ωB97X-D3(BJ) predicts that the gas-phase oxidative addition of CH<sub>4</sub> to RhCl(CO) to form RhH(CH<sub>3</sub>)Cl(CO) has a Hirshfeld charge on the Rh in the product of 0.37 e. ωB97X-D3(BJ) gives the gas-phase oxidative addition RhCp(CO) + H2O → RhHCp(OH)(CO) a Hirshfeld charge on the Rh in the product of 0.37 e.